We ran TASK on r²SCAN geometries on GaSb (F-43m) with a substitutional germanium concentration of 1.1×10²¹ cm⁻³ (6.25% of the gallium sublattice) (ordered doping with neutral centers, lattice parameters constrained to undoped r2SCAN+rVV10 values, excluding spin-orbit coupling) (remark: not checked against measurements) and found that its number of conduction-band electrons per donor is 1.
We ran r2SCAN on cubic SrTiO₃ (Pm-3m) doped with La on 3.7% of the Sr sites (6.2×10²⁰ cm⁻³) (neutral dopants arranged periodically, fixed undoped r2SCAN cell, without spin-orbit interaction) (remark: not checked against measurements; forms that distort the whole host were lower) and found that its number of conduction-band electrons per donor is 1.
When Ta-doped rutile GeO₂ (P42/mnm) with 6.25% of the Ge sites substituted (2.2×10²¹ cm⁻³) (neutral dopants arranged periodically, fixed undoped r2SCAN cell, without spin-orbit interaction) is calculated with r2SCAN (remark: not checked against measurements; one dopant per cell can't show mixed charge states; dopant states pin the Fermi level, so the carrier count is an estimate), the number of conduction-band electrons per donor is 0.08.
We ran LAK on r²SCAN geometries on Cd-site-doped CdTe (F-43m) with 4.5×10²⁰ Al atoms per cm³ (3.12% of that sublattice) (ordered doping with neutral centers, lattice parameters constrained to undoped r2SCAN+rVV10 values, excluding spin-orbit coupling) (remark: not checked against measurements) and found that its number of conduction-band electrons per donor is 1.
When β-Ga2O3 (C2/m) with Ce on 1.67% of the Ga sites (6.3×10²⁰ cm⁻³) (periodic array of neutral dopants, site beside 6 O, at the undoped r2SCAN lattice, no spin-orbit coupling) is calculated with TASK on r²SCAN geometries (remark: not checked against measurements; one dopant per cell can't show mixed charge states; dopant states pin the Fermi level, so the carrier count is an estimate), the number of conduction-band electrons per donor is 0.24.